When YRu4P2 in P42/mnm is calculated with r2SCAN, the mean interband ε2 from 800 to 2500 nm is 40.

When monoclinic CaRuGe2 (calcium ruthenium germanide) in P2_1/m, No. 11 is calculated with r2SCAN, the mean interband ε2 from 800 to 2500 nm is 23.

We ran r2SCAN on tetragonal Zr5Zn4Ga intermetallic in P4/mmm, No. 123 and found that its mean interband ε2 from 800 to 2500 nm is 28.

We ran r2SCAN on V4ZnAl in P4/mmm and found that its mean interband ε2 from 800 to 2500 nm is 35.

We ran r2SCAN on orthorhombic Hf in Cmcm, No. 63 and found that its mean interband ε2 from 800 to 2500 nm is 33.

We ran r2SCAN on monoclinic HfZrNiP (hafnium zirconium nickel phosphide) in P2_1/m, No. 11 and found that its mean interband ε2 from 800 to 2500 nm is 35.

We ran r2SCAN on Ti8Ga4C3N in P-3m1 and found that its mean interband ε2 from 800 to 2500 nm is 26.

When tetragonal CoNi2ZnN (cobalt nickel zinc nitride) in P4/mmm, No. 123 is calculated with r2SCAN, the mean interband ε2 from 800 to 2500 nm is 25.

When hexagonal Hf6RhIn2 intermetallic in P-62m, No. 189 is calculated with r2SCAN, the mean interband ε2 from 800 to 2500 nm is 27.

We ran r²SCAN+rVV10 on In3SbTe2 in Immm and found that its mean interband ε2 from 800 to 2500 nm is 11.

We ran r2SCAN on tetragonal Sr2Zn5Si3 (strontium zinc silicide) in P4mm, No. 99 and found that its mean interband ε2 from 800 to 2500 nm is 16.

When MoGa5 in R-3c is calculated with r2SCAN, the mean interband ε2 from 800 to 2500 nm is 30.

We ran r2SCAN on TaW3Mo4 in Pmmm and found that its mean interband ε2 from 800 to 2500 nm is 29.

We ran r2SCAN on Rh2FeSn in I4/mmm and found that its mean interband ε2 from 800 to 2500 nm is 17.

We ran r2SCAN on tetragonal HfSbAs in P4/nmm, No. 129 and found that its mean interband ε2 from 800 to 2500 nm is 19.

We ran r2SCAN on Sc3Ru2Cu in Cmmm and found that its mean interband ε2 from 800 to 2500 nm is 39.